a free-standing (-111) film of 5 cation layers cut from monoclinic (P21/c) HfO2, with 1 × (O added as a peroxide) on each face per 44 Å² cell
functional: r2SCAN+rVV10
remark: not checked against measurements; the k-mesh can miss a band edge
bulk-referenced electron affinity (average of the two surfaces): 2.91 eV

isolated slab with 5 metal-atom layers built from bulk P21/c ZrO2 in the (-111) orientation, 44 Å² surface cell, 4 HF added to each of the top and bottom faces
functional: r2SCAN+rVV10
remark: not checked against measurements; sensitive to the arrangement of H; the k-mesh can miss a band edge
bulk-referenced electron affinity (average of the two surfaces): 2.59 eV